orthorhombic Cd$_{5}$S$_{2}$Te$_{3}$ (Imm2, no. 44) by r²SCAN -> average electron effective mass 0.10 mₑ
monoclinic Sn$_{2}$Zn$_{2}$Se$_{3}$Te (C2, no. 5) by vdW-DF (remark: doubtful: it relaxed to a cell whose proportions differ from the given one's by over 8%) -> average electron effective mass 0.31 mₑ